formula & system & functional & remark & 0 K thermochemical threshold energy [eV] \\
\hline
the gas-phase dissociative ionization e⁻ + Ti(OEt)4 → Ti(OEt)3 + OEt⁺ (rearranged) + 2 e⁻ & - & B2GP-PLYP-D3(BJ)//ωB97X-D3(BJ) & not checked against measurements & 10.47 \\
gas-phase dissociative ionization e⁻ + Hf(vinyl)Cl3 → HfCl3⁺ + C2H3 + 2 e⁻ & - & PBE0-D3(BJ)//ωB97X-D3(BJ) & not checked against measurements & 11.40 \\
the gas-phase dissociative ionization e⁻ + TaFCl → TaF + Cl⁺ + 2 e⁻ & - & PBE0-D3(BJ)//ωB97X-D3(BJ) & not checked against measurements; a ground state's spin is unsure & 18.14 \\
gas-phase dissociative electron attachment e⁻ + SiH(NHtBu) → Si(NHtBu) + H⁻ & - & CCSD(T)//ωB97X-D3(BJ) & not checked against measurements & 2.50 \\
electron-impact dissociative attachment of Si$_{3}$Cl$_{8}$ gas forming SiCl$_{3}$SiClSiCl$_{3}$ and Cl⁻ & parent molecule: octachlorotrisilane & r2SCAN-D4//ωB97X-D3(BJ) & not checked against measurements & 0.80 \\
the gas-phase dissociative electron attachment e⁻ + YF2 → YF⁻ + F & - & PBE0-D3(BJ)//ωB97X-D3(BJ) & not checked against measurements & 5.92 \\
gas-phase dissociative electron attachment e⁻ + Se(vinyl) → Se⁻ + C2H3 & - & r2SCAN-D4//ωB97X-D3(BJ) & not checked against measurements & 1.15 \\
gas-phase ion-pair formation e⁻ + TiCpF3 → TiF3⁻ + Cp⁺ + e⁻ & - & ωB97M-V//ωB97X-D3(BJ) & not checked against measurements & 10.24 \\